DFT results

According to vdW-DF2, the ethanethiol/Au(111) adsorption system with a bare substrate surface (molecular adsorbate, areal density 0.86 nm⁻²) (remark: the real surface's reconstruction is left out) has a shortest bond from adsorbate S to surface Au of 2.80 Å.